Task: estimate the DFT-LDA result for ZrTiN2 (P-6m2) (remark: doubtful).
Answer: mean Fermi velocity 4.400 10⁵ m/s

Q: What does PET-OMAD-S (machine-learned potential) give for Cd2TeS (P-4m2)?
A: The lowest optical phonon at the zone centre (negative if imaginary) is 40.03 cm⁻¹.

Q: What does GGA-PBEsol give for HgZn2SeTe2 (P3m1) (at 4 GPa) (remark: without LO-TO splitting)?
A: The highest zone-center phonon is 209 cm⁻¹.

Task: estimate the GGA-PBEsol result for Mg2TiHfO6 (R3).
Answer: calculated smallest direct gap 3.872 eV